Simulation summary

PBE+D3(BJ) gives a two-dimensional crystal of GaS (two layers, turned 180°, S over S) a bilayer binding energy of 0.187 J/m².
PET-MAD-S 1.6+D3(BJ) (machine-learned potential) gives a sheet of MoS2 (two layers, parallel, S over Mo) a bilayer binding energy of 0.443 J/m².